First-principles data

Compound	Space group	System	Method	Result	observed
Mo2CSi	#31	-	DFT-HSE06	theoretical energy band gap 0.00 eV	-
V3S4Se2	#156	keeping the Sn3S4Se2 lattice	r2SCAN+D3(BJ)	theoretical energy band gap 0.00 eV	-
STO	#148	ε_biax = +1.5% in the (10-10) plane	DFT-PBEsol	low-frequency dielectric constant 18.3	unstrained SrTiO3 (perovskite, Pm-3m): static permittivity 300 (298 K)
Ca3Zn2Ga	#123	ε_biax = +0.5% in the (100) plane	r2SCAN+SOC	volume 24.5 Å³ per atom	-